Calculated properties

At the r²SCAN level, rock-salt BaO [Fm-3m] (+4.5% shear strain between [001] and [110]) shows an energy relative to the unstrained cell of 4.657 meV/atom and a shear stress of 1.554 GPa.
At the r²SCAN level, chalcopyrite silver gallium ditelluride (+1.2% [100]/[001] shear strain) shows an energy relative to the unstrained cell of 0.334 meV/atom and a shear stress of 0.293 GPa.